First-principles data

The reaction [C2H5O]* + Hf(MeCp)2Me(OMe) → Me* + [C2H5O]Hf(MeCp)2(OMe) (Hf(MeCp)2Me(OMe) = methoxo(methyl)bis(methylcyclopentadienyl)hafnium) at a full inhibitor layer of ethanol (bound by EtOH → C2H5O* + ½ H2; 5.7 per nm²), less one molecule per cell, on clean Ru(0001) surface (surface cell area 1.57 nm², p = 10 Pa) was studied in transition-state theory on rev-vdW-DF2//r²SCAN+rVV10 (remark: not checked against measurements; an unconfirmed saddle; with estimated vibrations), where its lg(k/s⁻¹) for the reaction starting from the adsorbed state, 250 °C equals -3.2.
A N-on-Al antisite in AlN (charge -2, spin 1, about Cs symmetry, nucleus: N with 1 N at 1.33 Å and 3 Al at 1.92 to 1.93 Å, 1.33 Å from the atom with the most spin) was studied in HSE, where its ¹⁴N Fermi contact hyperfine constant equals -0.27 MHz, its ¹⁴N anisotropic hyperfine constant b (A∥ = a + 2b) equals -3.85 MHz, its ¹⁴N nuclear quadrupole coupling constant equals 2.12 MHz, its asymmetry parameter η equals 0.21, its local spin population from Voronoi analysis equals 0.302 electrons and its atomic s spin population ρ$_{s}$ (PAW sphere) equals 0.003 electrons.
Within r²SCAN-D4//ωB97X-D3(BJ), the dipolar dissociation (DD) channel e⁻ + IrCl₄ → Cl⁻ + [IrCl₃]⁺ + e⁻ (gas phase) (remark: not checked against measurements; a ground state's spin is unsure) is found to have an E$_{th}$ (thermochemical, 0 K) of 8.25 eV.
An O atom (bonded to 2 Ga and 1 Zn; 3.11 Å from the defect) at an O vacancy (charge 0; the missing O was bonded to 3 Ga; nearest metals Ga at 1.6 Å, Ga at 1.6 Å, Ga at 2.4 Å, Ga at 3.2 Å and Zn at 3.4 Å) in amorphous indium gallium zinc oxide with an atomic ratio of In:Ga:Zn = 1:2:1 was studied in LAK on r²SCAN geometries (remark: such values missed their lab check; a learned potential made the glass), where its ¹⁷O quadrupolar coupling constant C_Q equals 5.14 MHz.
Within r²SCAN ΔSCF, an O atom (neighbours Ga at 1.91 Å (which has 5 O), In at 2.11 Å (5 O), In at 2.15 Å (6 O); 2.41 Å from the defect) at an O vacancy (charge 0; the missing O was bonded to 1 In and 3 Ga; nearest metals Ga at 1.8 Å, Ga at 2.3 Å, Ga at 2.3 Å, In at 2.4 Å and Ga at 3.6 Å) in am-InGaZnO$_{4}$ (remark: not checked against measurements; a learned potential made the glass; it may ionize in a larger cell) is found to have an O 1s XPS binding energy shift vs. the mean over O atoms in the defect-free film of -0.50 eV.
The F-vacancy pair (F$_\text{O}$–V$_\text{O}$) in monoclinic HfO$_{2}$ (space group P2$_{1}$/c, #14) (O sites: CN = 3 to Hf, d$_{avg}$ = 2.08 Å, and CN = 3 to Hf, d$_{avg}$ = 2.08 Å, M = 1 μB (q = +2), 0 μB (q = +1), metastable at q = +1) was studied in HSE (remark: the pair isn't bound at some charges; such energies were too low in their lab check), where its vertical photoluminescence energy for electron capture at charge +2 equals 0.76 eV and its vertical photoionisation energy for electron release from charge state +1 equals 2.89 eV.
Within ωB97M-V/SMD//B3LYP-D4, the aqueous cleavage of the Si-N bond of Si(OH)-NH at a corner of the cage Si4(NH)6, whose other corners bear H (a cluster model of silicon nitride) by water (helped by H3PO4) (3 further explicit waters, etchant at 1 mol/L, associative path) (remark: this method missed its lab check) is found to have a free energy of the pre-reaction complex with respect to the isolated reactants at 25 °C of -11.5 kJ mol⁻¹, a relative Gibbs energy of TS1 (Si-O formation, 25 °C, separated reactants taken as zero) of 11.6 kJ mol⁻¹, a Gibbs free energy of the first intermediate (adduct) relative to the separated reactants at 25 °C of -30.6 kJ mol⁻¹, a relative free energy of the second transition structure (H transfer) at 25 °C, with the sum of the isolated reactants set to zero of -11.0 kJ mol⁻¹, a Gibbs energy ΔG of the 2nd intermediate (addition complex) relative to the infinitely separated reactants at 25 °C of -41.0 kJ mol⁻¹ and a Gibbs energy ΔG of transition state 3 (silicon–oxygen bond formation) at 25 °C with respect to the reactants at infinite separation of 11.2 kJ mol⁻¹.
Within rev-vdW-DF2, the dissociation of adsorbed NH$_{3}$ to adsorbed NH$_{2}$ and H on Rh(111) with 1.9 preadsorbed acetylacetonate ligands per nm² (1.57 nm² cell, acac: acetylacetonate) (remark: this method missed its lab check on clean surfaces' barriers; the clean surface's cell may differ in width) is found to have a difference in gas-referenced transition-state energy between the covered and clean surfaces (covered − clean) of -0.01 eV.
Within HSE, a Se substitutional on O in ZnO (charge +1, spin 1/2, about C1 symmetry, nucleus: Zn with 3 O at 1.92 to 1.93 Å and 1 Se at 2.49 Å, 2.49 Å from the atom with the most spin) (remark: the isotropic part lacks core polarization) is found to have a ⁶⁷Zn isotropic hyperfine interaction A$_{iso}$ of -40.6 MHz and an axial hyperfine parameter b(⁶⁷Zn) (where A∥ = a + 2b) of 7.45 MHz.
Ge-doped tetragonal ZrO$_{2}$ (P42/nmc) with 3.12% of the cation sites substituted (zero external stress, random alloy modelled by one Zr$_{31}$GeO$_{64}$ SQS) was studied in r²SCAN+rVV10, where its cell volume per cation equals 33.48 Å^3.
Within r²SCAN+rVV10, bis(ethylcyclopentadienyl)ruthenium adsorbed on a full inhibitor layer of butanal (bound by butanal → C4H7O* + ½ H2; 5.6 per nm²) on TiN(100) (clean surface) (cell footprint 1.78 nm²) (remark: not checked against measurements) is found to have a molecular adsorption energy (negative if bound) of -0.83 eV.
Cu at an interstitial site in Ti (space group P6$_{3}$/mmc, #194) was studied in r²SCAN (remark: not checked against measurements; it pushes an atom of Ti off its site), where its heat of solution of Cu from bulk copper equals 1.95 eV.
the reaction MoCl4* → MoCl3* + Cl* on Si-terminated tetragonal MoSi2(112) was studied in harmonic transition-state theory on rev-vdW-DF2 (remark: this method missed its lab check on barriers; the barrier may be too low, as DFT didn't follow the whole path; it probably has a faster way to split), where its base-10 logarithm of the forward reaction rate constant in s⁻¹ at 200 °C equals 12.2, its base-10 logarithm of the forward reaction rate constant in s⁻¹ at 300 °C equals 12.3, its base-10 logarithm of the forward reaction rate constant in s⁻¹ at 400 °C equals 12.4, its log10 k$_{b}$ (s⁻¹ per site, unit coverages) at 300 °C equals -6.1 and its log10 of the probability of reaction per surface impingement from the gas at 300 °C equals 0.0.
Within PBEsol on HSE06 geometries, a Ca substitutional on In in bixbyite In$_{2}$O$_{3}$ (charge 0, spin 1/2, on the In site with 6 O at a mean 2.18 Å, about C1 symmetry, nucleus: In with 6 O at 2.13 to 2.20 Å, 2.16 Å from the atom with the most spin) (remark: a lower, rearranged state exists; the isotropic part lacks core polarization) is found to have an isotropic hyperfine coupling constant a$_{iso}$ for ¹¹⁵In of -115 MHz and an anisotropic ¹¹⁵In hyperfine interaction constant b (A∥ = a + 2b) of -1.87 MHz.
Within harmonic transition-state theory on r²SCAN+rVV10//rev-vdW-DF2, surface decomposition of MoOCl$_{2}$* to MoCl$_{2}$* + O* on the Si termination of Mo$_{3}$Si(110) (remark: the same calculation in rev-vdW-DF2 missed its lab check on barriers) is found to have a base-10 logarithm of the forward reaction rate constant in s⁻¹ at 200 °C of 8.9, a base-10 logarithm of the forward reaction rate constant in s⁻¹ at 300 °C of 9.6, a base-10 logarithm of the forward reaction rate constant in s⁻¹ at 400 °C of 10.0 and a log10 k$_{b}$ (s⁻¹ per site, unit coverages) at 300 °C of 10.2.
t-phase HfO$_{2}$ (space group P42/nmc) with 12.5 cation% Gd and 12.5 cation% Nb (zero external stress, random alloy modelled by one Hf$_{24}$Gd$_{4}$Nb$_{4}$O$_{64}$ SQS) was studied in r²SCAN+rVV10 (remark: not checked against measurements), where its shortest axis of the pseudocubic unit cell equals 5.096 Å, its intermediate edge length of the pseudocubic cell equals 5.111 Å and its longest cell edge in the pseudocubic setting equals 5.184 Å.
Within ωB97M-V/SMD//B3LYP-D4, the first intermediate in the aqueous cleavage of the Ge-N bond of Ge(OH)3-NHGeH3 (a cluster model of germanium oxynitride) by HF2⁻ (3 further explicit waters, etchant at 1 mol/L, associative path; at this point: adduct) is found to have a Ge–N(leaving group) Wiberg bond index of 0.49, an IAO charge on the central Ge atom of 1.73 e, an IAO charge on the leaving N of -0.87 e and a Wiberg bond index of the newly formed Ge–F bond of 0.48.
Within r²SCAN+rVV10, a free-standing (111) slab of monoclinic (P21/c) Hf$_{0.5}$Zr$_{0.5}$O$_{2}$ with 5 cation layers (Hf/Zr alternating plane by plane, after adsorption of 2 H$_{2}$O per side per 49 Å² cell) (remark: not checked against measurements; sensitive to the arrangement of H) is found to have an average Bader charge on the cations of cation plane 1, counting from the surface of higher vacuum energy of 2.66 e, an average Bader charge on the cations of cation plane 2, counting from the surface of higher vacuum energy of 2.66 e, an average Bader charge on the cations of cation plane 3, counting from the surface of higher vacuum energy of 2.66 e, an average Bader charge on the cations of cation plane 4, counting from the surface of higher vacuum energy of 2.66 e and an average Bader charge on the cations of cation plane 5, counting from the surface of higher vacuum energy of 2.66 e.
Within r²SCAN, Co migration by the vacancy mechanism in CoSi2 (space group Fm-3m) (self-diffusion, rich limits set by the pure elements or spontaneous vacancies, ignoring other compounds) (remark: this method missed its lab check; diffusion in real samples may be far faster) is found to have a Q with thermal equilibrium vacancies (Co-rich limit) of 4.61 eV and a Q with thermal equilibrium vacancies (Si-rich limit) of 3.38 eV.
Within r²SCAN+rVV10, initially bare Ge(100), with buckled dimers (p(2×2)), after adsorbing 15.6 F per nm² (1.28 nm² cell) (remark: a rebuilt layer, which a real surface needn't reach) is found to have a number of cleaved back bonds in the supercell of 8.
Within r²SCAN with HSE06 band edges + a hydrogenic model with r²SCAN's band mass, interstitial Li in cubic BAs (space group F-43m) (in the growth that favours it most, with chemical potentials relative to the elements of -1.27 eV for Li) (remark: a lower state may be missing; not checked against measurements) is found to have an E$_{form}$ at the VBM (q = 0) of 3.14 eV.
Within scalar-relativistic r²SCAN, an isolated system of one neutral titanium atom and one neutral manganese atom (lowest state found, E$_{int}$/V$_{nn}$, with V$_{nn}$ the nuclear repulsion energy) (remark: not checked against measurements) is found to have a screening function φ(0.2 Å) of 0.260, a screening function φ(0.25 Å) of 0.201, a screening function φ(0.3 Å) of 0.154, a screening function φ(0.35 Å) of 0.120, a screening function φ(0.4 Å) of 0.0962 and a screening function φ(0.45 Å) of 0.0787.
the gas-phase reaction e + SOBr$_{2}$ → SBr$_{2}$ + O⁺ + 2e was studied in r²SCAN-D4//ωB97X-D3(BJ) (remark: not checked against measurements), where its E$_{th}$ (thermochemical, 0 K) equals 18.24 eV.
free-standing SnO$_{2}$(001) (α-PbO$_{2}$-type parent phase, Pbcn, No. 60, thickness of 4 cation layers) (indices in the a, b, c = 4.7, 5.7, 5.2 Å setting, adsorbate-free) was studied in LDA on r²SCAN+rVV10 geometries (remark: not checked against measurements; it may have no barrier to the lower form; only metastable), where its E$_{surf}$ (mean of both faces) equals 1.77 J/m2, its energy above the bulk P42/mnm rutile phase equals 786.1 meV per cation and its magnitude of the vacuum potential step across the slab equals 0.16 eV.
Within HSE06+D3(BJ)//r²SCAN+rVV10, a 4-atom Ta cluster on monolayer WSe2 (unreacted with the surface) (remark: the same calculation in r2SCAN+rVV10 missed its lab check) is found to have an energy of the heaped or upright form less the flat-lying form of -0.94 eV.
Ga_C at the ISF on the (111) plane in C (space group Fd$\bar{3}$m, #227) (q = -1) was studied in PBEsol on rescaled r²SCAN geometries (VASP) (remark: not checked against measurements), where its ΔE$_{seg}$ (site adjacent to the fault plane, nearest position, negative = segregation favored) equals -0.584 eV.
an O vacancy near the interface of SiO2 on Si0.75Ge0.25(001) strained to Si (5.7 Å into the amorphous SiO2 from interface 1, total charge 0, reaction: Si-Si + H2O → Si-OH + H-Si) was studied in RPBE + transition-state theory with a kT/h prefactor (remark: one path at one site in one model; not checked against measurements), where its log10(k$_{f}$/s⁻¹) with zero-point energy correction at 125 °C equals -12.5, its log10(k$_{f}$/s⁻¹) with zero-point energy correction at 400 °C equals -1.9, its common logarithm of the zero-point-corrected back-reaction rate in s⁻¹ at 125 °C equals -23.5 and its common logarithm of the zero-point-corrected back-reaction rate in s⁻¹ at 400 °C equals -8.4.
The etch reaction ZnF2(s) + 2 HNMe2(g) → Zn(NMe2)2(g) + 2 HF(g) of ZnF$_{2}$ bulk phase (space group P42/mnm) was studied in RPBE//r²SCAN+rVV10 (remark: only r2SCAN+rVV10 has a lab check's verdict), where its overall ΔE per removed atom equals 2.63 eV.
Within rev-vdW-DF2, Cl substituting for Ti at the coincidence interface of C54 TiSi2(001) with two sheets of graphene (one solute atom per 0.59 nm², matched at 1:4 surface cells, rotated by 0.1°, graphene strained by -2.8% and -3.4%, with a the shortest axis and c the longest) (remark: not checked against measurements; an idealized interface, with no sites tried inside the graphene; the solute relaxes over 1 Å off that site) is found to have a segregation energy at the most stable site, relative to a substitutional site in bulk TiSi$_{2}$ (negative = favorable segregation) of -4.48 eV.
a regular O atom near the interface of amorphous Al2O3 on ZnO(11-20) (1.3 Å into the amorphous Al2O3 from interface 2, total charge +1, reaction: O-H → H on another O, sought towards the channel's middle) was studied in r²SCAN + transition-state theory with a kT/h prefactor (remark: one path at one site in one model; not checked against measurements), where its common logarithm of the zero-point-corrected back-reaction rate in s⁻¹ at 125 °C equals 8.0 and its common logarithm of the zero-point-corrected back-reaction rate in s⁻¹ at 400 °C equals 10.2.
Ga on Ba's site in rhombohedral BaTiO3 (space group R3m) was studied in HSE (remark: the host's gap is unsure; this method missed its lab check), where its (+/-) defect level above the top of the valence band equals 3.05 eV and its (+/-) defect level below the bottom of the conduction band equals 1.24 eV.
An O atom (in a molecule with no bond to the surface; bonded to S; accepting 2 H bonds from O) of intact adsorbed MeSO3H on α-cristobalite SiO2(101) with 4.9 single silanols per nm² (coverage 0.61 per nm²) was studied in HSE06 ΔSCF on r²SCAN+rVV10 geometries (remark: not checked against measurements), where its shift in oxygen 1s binding energy from that of oxygen bonded to sulfur in methanesulfonic acid vapor equals -0.52 eV.